## intermetallic NiAg (R-3m)
SevenNet-l3i5 (machine-learned potential) results
remark: without LO-TO splitting
maximum zone-center phonon frequency (no LO-TO splitting): 228 cm^-1